Formula & Case & Functional & Remark & Result \\
\hline
amorphous Nb2O5 & reaction Nb-O + HF → Nb-F + H-O of one molecule with one Nb-O bond, at one 1.83 Å bond picked as typical, with the attacked Nb bonded to 5 O, and the leaving O to 2 Nb at an angle of 136° to the bond & transition-state theory on r²SCAN+rVV10 & not checked against measurements; a learned potential made the glass; other bonds change too; may be several orders of magnitude too high; the search is unsure in glasses with a metal; the attacked bond doesn't fully break; a higher saddle may lie on the way; no tunnelling or back reaction & base-10 logarithm of the unimolecular rate constant in s⁻¹ for reaction of the pre-reactive complex at 25 °C -2.0; log₁₀ of the pseudo-first-order rate constant per bond in s⁻¹, in equilibrium with gas at 1 bar and 25 °C -2.0 \\
vitreous SrTiO₃ & reaction Ti-O + NH3 → Ti-NH2 + H-O of one molecule with one Ti-O bond, one typical site, d(Ti–O) = 1.78 Å, ∠Ti–O–X = 99°, 108° and 133° to this bond, attacked Ti coordination 4 O, leaving O coordination 1 Ti + 3 Sr & transition-state theory on r²SCAN+rVV10 & not checked against measurements; a learned potential made the glass; other bonds change too; the search is unsure in glasses with a metal; includes the molecule's move from another atom, where it may react more easily; the attacked bond doesn't fully break; no tunnelling or back reaction & base-10 logarithm of the unimolecular rate constant in s⁻¹ for reaction of the pre-reactive complex at 400 °C 2.4; base-10 logarithm of the unimolecular rate constant in s⁻¹ for reaction of the pre-reactive complex at 900 °C 7.1 \\
B out-diffusion at the (111) face of ferromagnetic nickel & from the preferred subsurface site in the top 2.15 Å to the preferred adsorption site, at 2.1 B atoms per nm² & rev-vdW-DF2 + harmonic transition-state theory & not checked against measurements & log₁₀ rate constant (s⁻¹) at 200 °C -2.3; log₁₀ rate constant (s⁻¹) at 300 °C 0.4; log₁₀ rate constant (s⁻¹) at 400 °C 2.3 \\
P-doped amorphous SiO2 (PSG) with eight Si atoms for every P atom (simulation cell Si₃₂P₄O₇₄) & reaction Si-O + CH3OH → Si-OCH3 + H-O of one molecule with one Si-O bond, a single typical 1.61 Å bond between the attacked Si (bound to 4 O) and the leaving O (bound to 2 Si, bond angle 132°) & transition-state theory on r²SCAN+rVV10 & not checked against measurements; the glass is a bond-switching model; may be several orders of magnitude too high; no tunnelling or back reaction & base-10 logarithm of the unimolecular rate constant in s⁻¹ for reaction of the pre-reactive complex at 25 °C -26.8; log₁₀ of the pseudo-first-order rate constant per bond in s⁻¹, in equilibrium with gas at 1 bar and 25 °C -26.8 \\
amorphous In2O3 & reaction In-O + H2S → In-SH + H-O of one molecule with one In-O bond, at one 2.1 Å bond picked as typical, with the attacked In bonded to 5 O, and the leaving O to 4 In at angles of 99°, 106° and 126° to the bond & transition-state theory on r²SCAN+rVV10 & not checked against measurements; a learned potential made the glass; other bonds change too; the search is unsure in glasses with a metal; no tunnelling or back reaction & base-10 logarithm of the unimolecular rate constant in s⁻¹ for reaction of the pre-reactive complex at 400 °C 12.1; base-10 logarithm of the unimolecular rate constant in s⁻¹ for reaction of the pre-reactive complex at 900 °C 12.6 \\
amorphous SiO₂ (densified) & reaction Si-O + H2 → Si-H + H-O of one molecule with one Si-O bond, one bond selected for low E_TS, r = 1.65 Å, CN(attacked Si) = 4 O, CN(leaving O) = 2 Si, θ(Si–O–Si) = 124° & transition-state theory on r²SCAN+rVV10 & not checked against measurements; the glass is a bond-switching model; may be several orders of magnitude too high; no tunnelling or back reaction & base-10 logarithm of the unimolecular rate constant in s⁻¹ for reaction of the pre-reactive complex at 25 °C -11.8; log₁₀ of the pseudo-first-order rate constant per bond in s⁻¹, in equilibrium with gas at 1 bar and 25 °C -24.6 \\
amorphous Al2SiO5 & reaction Al-O + NH3 → Al-NH2 + H-O of one molecule with one Al-O bond, at one 1.7 Å bond picked for a low transition state, with the attacked Al bonded to 4 O, and the leaving O to 2 Al at an angle of 126° to the bond & transition-state theory on r²SCAN+rVV10 & not checked against measurements; a learned potential made the glass; other bonds change too; may be several orders of magnitude too high; the search is unsure in glasses with a metal; includes the molecule's move from another atom, where it may react more easily; the attacked bond doesn't fully break; no tunnelling or back reaction & base-10 logarithm of the unimolecular rate constant in s⁻¹ for reaction of the pre-reactive complex at 25 °C 2.8 \\
vitreous La₂O₃ & reaction La-O + H2 → La-H + H-O of one molecule with one La-O bond, one typical site: 2.31 Å bond, attacked La with 5 O neighbors, leaving O with 4 La neighbors, angles to the bond 98°, 103° and 124° & transition-state theory on r²SCAN+rVV10 & not checked against measurements; a learned potential made the glass; other bonds change too; the search is unsure in glasses with a metal; the attacked bond doesn't fully break; no tunnelling or back reaction & base-10 logarithm of the unimolecular rate constant in s⁻¹ for reaction of the pre-reactive complex at 400 °C 11.5; log₁₀ of the pseudo-first-order rate constant per bond in s⁻¹, in equilibrium with gas at 1 bar and 400 °C 0.1; base-10 logarithm of the unimolecular rate constant in s⁻¹ for reaction of the pre-reactive complex at 900 °C 11.9; log₁₀ of the pseudo-first-order rate constant per bond in s⁻¹, in equilibrium with gas at 1 bar and 900 °C 2.8 \\